When an In atom (bonded to 5 O; 3.66 Å from the defect) at interstitial H (charge -1; as a hydroxyl; nearest metals Ga at 2.6 Å, In at 2.7 Å, In at 2.8 Å, In at 3.0 Å and In at 3.4 Å) in amorphous In-Ga-Zn oxide (In:Ga:Zn = 3:2:1) is calculated with r2SCAN (remark: such values missed their lab check, which had only other elements; a learned potential made the glass; it may ionize in a larger cell; metals trap two of the electrons, and in HSE06 such forms are almost never as stable as charge +1), the C_Q(¹¹⁵In) is -296 MHz and the EFG asymmetry parameter η is 0.26. We ran LAK on r2SCAN geometries on an In atom (bonded to 6 O at 2.07 to 2.27 Å) in In-Ga-Zn oxide (amorphous, 4:1:1 metal atomic ratio) (defect-free, melt-quenched sample 7) (remark: such values missed their lab check, which had only other elements; a learned potential made the glass) and found that its C_Q(¹¹⁵In) is -224 MHz. When an In atom (bonded to 6 O; 3.83 Å from the defect) at an O vacancy with one H 2.3 Å away (charge -1; as H on metal; the missing O was bonded to 1 In and 3 Zn; the metals nearest to the vacant site are In at 1.5 Å, Zn at 1.7 Å, Zn at 1.9 Å, Zn at 2.4 Å and Zn at 3.4 Å) in a-In-Zn-O (cation ratio In:Zn = 1:1) is calculated with LAK on r2SCAN geometries (remark: such values missed their lab check, which had only other elements; a learned potential made the glass; it may ionize in a larger cell; metals trap two of the electrons, and in HSE06 such forms are almost never as stable as charge +1), the C_Q(¹¹⁵In) is 190 MHz. When an In atom (bonded to 5 O; to 6 O without the defect; 2.57 Å from the defect) at an O vacancy (charge 0; the missing O was bonded to 4 In; nearest metals In at 1.8 Å, In at 2.1 Å, In at 2.4 Å, In at 2.6 Å and In at 3.8 Å) in In-Ga-Zn oxide (amorphous, 3:1:1 metal atomic ratio) is calculated with HSE06 on r2SCAN geometries (remark: such values missed their lab check, which had only other elements; a learned potential made the glass), the C_Q(¹¹⁵In) is -216 MHz. We ran r2SCAN on an In atom (bonded to 5 O; 3.97 Å from the defect) at an O vacancy (charge +2; the missing O was bonded to 4 Zn; nearest metals Zn at 1.5 Å, Zn at 1.9 Å, Zn at 2.8 Å, Zn at 2.9 Å and Zn at 3.0 Å) in amorphous In-Zn oxide (In:Zn = 1:3) (remark: such values missed their lab check, which had only other elements; a learned potential made the glass; includes a lasting rearrangement of the glass) and found that its C_Q(¹¹⁵In) is 125 MHz and its EFG asymmetry parameter η is 0.50. We ran r2SCAN on an In atom (bonded to 6 O; 2.85 Å from the defect) at interstitial H (charge -1; as H on metal; nearest metals Ga at 1.6 Å, In at 2.5 Å, In at 2.8 Å, In at 3.0 Å and Ga at 3.2 Å) in a-In-Ga-O (cation ratio In:Ga = 2:1) (remark: such values missed their lab check, which had only other elements; a learned potential made the glass; usually not the lowest form at this charge) and found that its C_Q(¹¹⁵In) is 287 MHz and its EFG asymmetry parameter η is 0.21. We ran r2SCAN with semicore states on an In atom (bonded to 6 O at 2.06 to 2.31 Å) in In₂O₃ (amorphous) (defect-free, melt-quenched sample 5) (remark: such values missed their lab check, which had only other elements; a learned potential made the glass) and found that its C_Q(¹¹⁵In) is 156 MHz. We ran HSE06 on r2SCAN geometries on an In atom (bonded to 6 O; 3.62 Å from the defect) at interstitial H (charge -1; as a hydroxyl; nearest metals In at 2.3 Å, In at 2.5 Å, Zn at 2.5 Å, Zn at 2.6 Å and Zn at 2.7 Å) in In-Ga-Zn oxide (amorphous, 2:1:3 metal atomic ratio) (remark: such values missed their lab check, which had only other elements; a learned potential made the glass; metals trap two of the electrons, and in HSE06 such forms are almost never as stable as charge +1) and found that its C_Q(¹¹⁵In) is 186 MHz. When an In atom (neighbours O at 2.01, 2.12, 2.13, 2.23 and 2.27 Å; nearest metal Ga at 3.37 Å; 2.29 Å from the defect) at an O vacancy (charge +2; the missing O was bonded to 3 In and 1 Ga; nearest metals In at 2.1 Å, Ga at 2.2 Å, In at 2.3 Å, In at 2.6 Å and Ga at 3.4 Å) in amorphous In-Ga oxide (In:Ga = 1:1) is calculated with LAK on r2SCAN geometries (remark: such values missed their lab check, which had only other elements; a learned potential made the glass; the sign means little, as η is near 1), the C_Q(¹¹⁵In) is -274 MHz and the EFG asymmetry parameter η is 0.95. When an In atom (with a share of the trapped electrons; neighbours O at 2.08, 2.17 and 2.19 Å; nearest metal In at 2.93 Å; 2.66 Å from the defect) at interstitial H (charge -1; as a hydroxyl; nearest metals In at 2.6 Å, In at 2.6 Å, In at 2.7 Å, In at 2.8 Å and In at 3.1 Å) in In-Ga-Zn oxide (amorphous, 10:1:1 metal atomic ratio) is calculated with LAK on r2SCAN geometries (remark: such values missed their lab check, which had only other elements; a learned potential made the glass; it may ionize in a larger cell; metals trap two of the electrons, and in HSE06 such forms are almost never as stable as charge +1), the C_Q(¹¹⁵In) is -375 MHz and the EFG asymmetry parameter η is 0.15. When an In atom (bonded to 5 O; 3.17 Å from the defect) at interstitial H (charge -1; as a hydroxyl; nearest metals In at 2.6 Å, In at 2.8 Å, In at 2.8 Å, In at 2.8 Å and In at 3.2 Å) in a-In-Zn-O (cation ratio In:Zn = 2:1) is calculated with r2SCAN (remark: such values missed their lab check, which had only other elements; a learned potential made the glass; it may ionize in a larger cell; metals trap two of the electrons, and in HSE06 such forms are almost never as stable as charge +1; includes a lasting rearrangement of the glass), the C_Q(¹¹⁵In) is 171 MHz and the EFG asymmetry parameter η is 0.86. When an In atom (bonded to 5 O; 3.84 Å from the defect) at an O vacancy (charge +2; the missing O was bonded to 3 Ga; nearest metals Ga at 1.7 Å, Ga at 2.1 Å, Ga at 2.2 Å, Ga at 2.5 Å and Ga at 3.3 Å) in a-In-Ga-O (cation ratio In:Ga = 1:5) is calculated with HSE06 on r2SCAN geometries (remark: such values missed their lab check, which had only other elements; a learned potential made the glass), the C_Q(¹¹⁵In) is -277 MHz.